Formula, Space group, Case, Theory, Total (electronic + ionic) dielectric constant
rhombohedral CdZn₃S₃Se, "R3m, rhombohedral", uniaxially strained by -0.5% along [0001], GGA-PBEsol, 10
tetragonal InHF₂, "P4/mmm, tetragonal", +3% biaxial strain parallel to (001), GGA-PBEsol, 11